First-principles data

Formula  Space group  System  Functional  Remark  Electron affinity [eV]
monoclinic ordered In$_{0.5}$Ga$_{0.5}$Se$_{0.75}$Te$_{0.25}$  #6  2D form, 1 layer  vdW-DF2  doubtful  5.4
MgCd2ZnS4  R3m  (11-20) surface, 8.0 Å film  DFT (PBEsol)  -  4.0
In2ZrCl6  C2/m  (001) surface, 5.7 Å film  DFT (PBEsol)  -  4.1
orthorhombic WTiO$_{4}$(100) slab  #18  4.6 Å film  DFT (PBEsol)  -  5.2
orthorhombic BaYb$_{2}$NiO$_{5}$(100) slab  #71  3.7 Å film  PBEsol+SOC  4f levels left out  2.9
monoclinic AlBN$_{2}$(010) slab  #7  5.6 Å film  r2SCAN+rVV10  -  2.1
tetragonal La$_{2}$Pd$_{2}$O$_{5}$(101) slab  #84  8.5 Å film  TASK  -  3.1
rhombohedral Te$_{2}$As$_{2}$Se  #166  2D form, 3 layers  PBEsol+D3(BJ)  -  4.3